DFT results

SiGeN$_{2}$O (P2$_{1}$, no. 4) by LDA (remark: doubtful: it includes the strain energy of another functional's geometry) => ΔH$_{mix}$ relative to Si$_{2}$N$_{2}$O (Cmc21) and Ge$_{2}$N$_{2}$O (Cmc21) 2.116 meV per atom